Crystal & Space group & Case & Functional & Quadrupole coupling eQVzz/h of ²⁷Al [MHz] & Field-gradient asymmetry η & Net spin on the atom (in its Voronoi cell) [electrons] & Net p spin on the atom (in its PAW sphere) [electrons] \\
\hline
α-Al2O3 & R-3c & interstitial Fe, charge +1, spin 3/2, about Ci symmetry, nucleus: Al with 6 O at 1.84 to 1.98 Å, 3.69 Å from the atom with the most spin, mean of 2 alike & HSE06 & -2.69 & 0.81 & 0.002 & 0.001 \\